With r2SCAN, we obtain for Bi at the Cu(111)/Ta-terminated rock-salt TaN(111) coincidence interface (one solute per 0.72 nm² of interface, lattice-matched at 13:9 surface cells with a 13.9° twist, mismatch strain of -2.3% and -2.3% taken up by TaN) (remark: this method missed its lab check; an idealized interface, with no sites tried inside the TaN; the partner has distorted; the conductor would break within itself first) a Rice-Wang ΔW_sep per solute, solute retained on the cleaved Cu surface (< 0 embrittling) of -2.41 eV and a change in work of separation per unit area (solute on the Cu fracture surface) of -0.54 J m-2.